* Pb2MgS3 (P-3m1): rev-vdW-DF2 hole mass (harmonic mean over directions) 0.235 m_e, shear modulus (Hill average) 32.39 GPa, Young's modulus (Hill average) 83.07 GPa, elastic constant C11 97.12 GPa, elastic constant C12 41.39 GPa
* Li2HgS2 (I4/mmm): r2SCAN meta-GGA hole mass (harmonic mean over directions) 0.749 m_e
* NaRhTe2 (R3m): HSE06 hybrid DFT (remark: doubtful) hole mass (harmonic mean over directions) 0.675 m_e
* Bi2S2BrI (Pmm2): optB88-vdW (remark: doubtful: it relaxed to a cell whose proportions differ from the given one's by over 8%) hole mass (harmonic mean over directions) 0.519 m_e
* MgHgGe2P4 (I-4): r2SCAN meta-GGA hole mass (harmonic mean over directions) 0.270 m_e, highest zone-centre vibration of the computed cell 386.4 cm⁻¹
* SrMg2F6 (P-31m): r2SCAN meta-GGA (remark: doubtful) hole mass (harmonic mean over directions) 5.868 m_e
* Zn3Zr2TiN6 (P31m): DFT (PBEsol) hole mass (harmonic mean over directions) 0.470 m_e, shear modulus (Hill average) 80.36 GPa, Young's modulus (Hill average) 211.5 GPa, highest zone-centre vibration of the computed cell 681.8 cm⁻¹, energy of mixing from ZnZrN2 and ZnTiN2 in the P3m1 structure 8.978 meV/atom, Poisson's ratio (Hill average) 0.316
* Cs2SeF2BrCl3 (Fmm2): rMS-RPBEl (remark: doubtful) hole mass (harmonic mean over directions) 3.263 m_e
* ScInN2 (R-3m): MVS hole mass (harmonic mean over directions) 0.428 m_e
* RbBrCl2 (R-3m): LDA (VWN) hole mass (harmonic mean over directions) 1.753 m_e
* ScAgS2 (P3m1): r2SCAN meta-GGA hole mass (harmonic mean over directions) 0.481 m_e
* Na3LiZn2Ge2Se8 (P1): r2SCAN meta-GGA (remark: doubtful) hole mass (harmonic mean over directions) 0.702 m_e
* AlVO4 (F-43m): r2SCAN meta-GGA (remark: doubtful) hole mass (harmonic mean over directions) 1.819 m_e
* Rb4HClBr2 (P2/m): PBEsol+D3(BJ) (remark: doubtful) hole mass (harmonic mean over directions) 4.235 m_e
* MgBe2ZnSe4 (P-42m): r2SCAN meta-GGA hole mass (harmonic mean over directions) 0.413 m_e
* Li4ZnAs2 (R-3m): r2SCAN meta-GGA hole mass (harmonic mean over directions) 0.572 m_e
* SrB2C2 (I4/mcm): PBEsol+D3 (remark: doubtful: the gap is so narrow that the bands may be inverted) hole mass (harmonic mean over directions) 0.519 m_e
* Ba2NiPdO6 (P3m1): r2SCAN meta-GGA (remark: doubtful) hole mass (harmonic mean over directions) 2.210 m_e, highest zone-centre vibration of the computed cell 621.5 cm⁻¹, energy of mixing from BaNiO3 and BaPdO3 in the P63mc structure 7.139 meV/atom
* AlIn2GaO6 (P-6m2): DFT (PBEsol) (remark: doubtful) hole mass (harmonic mean over directions) 1.798 m_e
* InGa4P3As2 (Imm2): r2SCAN meta-GGA hole mass (harmonic mean over directions) 0.185 m_e
* Na2HfF6 (P-62m): r2SCAN+D3(BJ)-ATM (remark: doubtful) hole mass (harmonic mean over directions) 5.284 m_e
* LiScAuTl (F-43m): DFT-LDA (remark: doubtful: the gap is so narrow that the bands may be inverted) hole mass (harmonic mean over directions) 0.360 m_e
* Sr4PbS5 (I4/mmm): DFT (PBEsol) hole mass (harmonic mean over directions) 0.224 m_e, shear modulus (Hill average) 33.07 GPa, Young's modulus (Hill average) 82.54 GPa, elastic constant C11 97.99 GPa, elastic constant C12 47.61 GPa
* CdPb2I6 (C2/m): mBJ hole mass (harmonic mean over directions) 0.904 m_e